First-principles data

Q: What does r2SCAN+rVV10 give for Ca-site Sr (Sr_Ca) (next to 10 Ag and 8 Zn) in orthorhombic intermetallic Ca2Ag5Zn5 (space group Pmmm, No. 47) (1 in 4)?
A: The density of states within about 0.4 eV of the Fermi level is 0.408 states/eV per atom.

Q: What does BEEF-vdW give for neutral Ca on the Ru site (Ca_Ru) in monoclinic CaLa2RuO6 (calcium lanthanum ruthenium oxide) (space group P2_1/c, No. 14) (40-atom cell, from the pure elements) (remark: doubtful: it includes the strain energy of another functional's geometry)?
A: The defect formation energy is -3.22 eV.

Q: What does rev-vdW-DF2 give for a neutral Ta vacancy (next to 3 C and 3 N) in TaNbCN (space group P3m1) (48-atom cell, from the pure elements) (remark: doubtful: it includes the strain energy of another functional's geometry)?
A: The defect formation energy is 3.89 eV.

Task: estimate the HSE12 result for hexagonal intermetallic Ti2Sn (space group P6_3/mmc, No. 194).
Answer: density of states within about 0.4 eV of the Fermi level 0.349 states/eV per atom

Task: estimate the r²SCAN result for a (10-10) slab of hexagonal BaTaSe3 (barium tantalum selenide) (space group P6_3/mmc, No. 194) (6.1 Å film).
Answer: mean distance to the nearest neighbour 2.744 Å, distance between the film's outermost nuclei 4.263 Å and shortest distance between two atoms 2.589 Å

Q: What does LDA give for cubic intermetallic Ru5Pt3Al8 (space group Pm-3m, No. 221) (remark: doubtful: it includes the strain energy of another functional's geometry)?
A: The energy of mixing from RuAl and PtAl in the Pm-3m structure is -131.7 meV/atom.

Q: What does GGA-PBEsol give for Sb-site Bi (Bi_Sb) in cubic Ca2Sb2O7 (space group Fd-3m, No. 227) (1 in 8)?
A: The substitution energy is 2.44 eV.

Task: estimate the HSE06 result for orthorhombic Sc4SbP2S (space group Cmmm, No. 65).
Answer: bulk modulus 95 GPa